Computed values

Formula & System & Functional & Remark & Stable charge state q at E$_F$ = E$_V$ (In$_{0.5}$Ga$_{0.5}$As) [e] & Thermodynamically stable charge state at E$_F$ = E$_{CBM}$ in In$_{0.5}$Ga$_{0.5}$As [e] \\
\hline
interstitial H near the interface of Al2O3 on As-terminated In0.5Ga0.5As(001) & 9.2 Å into the In0.5Ga0.5As from interface 1, the upper As-terminated (001) face of In0.5Ga0.5As against Al2O3, bonded to 1 As + 1 In at charge +1, bonded to 1 Ga at charge -1 & TASK & one site in one model; shallow levels aren't counted; its depth differs with its charge & 1 & -1 \\